| compound | symmetry | system | theory | remark | result |
|---|---|---|---|---|---|
| α-Al2O3 | - | Ge_Al–Cl_O pair, charge -1, spin 1/2, about C1 symmetry, nucleus: Ge with 3 O at 2.01 to 2.10 Å and 1 Cl at 2.65 Å, part of the defect and with the most spin | PBEsol on HSE06 geometries | - | nuclear quadrupole coupling constant C_Q of ⁷³Ge 136 MHz; spin density integrated over the atom's Voronoi cell 0.502 electrons |
| α-quartz GeO2 | P3121 | Al on Ge's site next to interstitial H, charge +1, spin 1/2, about C1 symmetry, nucleus: Ge with 4 O at 1.73 to 1.74 Å, 3.56 Å from the atom with the most spin | DD-PBE0 on HSE06 geometries | HSE06, which gave the structure, may spread the hole too far | nuclear quadrupole coupling constant C_Q of ⁷³Ge -9.19 MHz; spin density integrated over the atom's Voronoi cell -0.001 electrons |
| cubic Y2O3 | Ia-3 | Ge on Y's site next to a vacancy of O, charge 0, spin 1/2, on the Y site with 6 O at a mean 2.28 Å, about C1 symmetry, nucleus: Ge with 2 O at 1.92 Å, part of the defect and with the most spin | DFT-HSE06 | this charge is never the stable one | nuclear quadrupole coupling constant C_Q of ⁷³Ge 33.4 MHz; EFG asymmetry (V_xx − V_yy)/V_zz 0.36; spin density integrated over the atom's Voronoi cell 0.390 electrons; PAW-sphere s spin population of the atom 0.065 electrons; net p-electron spin within the atom's projector augmented-wave sphere 0.144 electrons; atomic d spin population ρ_d (PAW sphere) 0.001 electrons |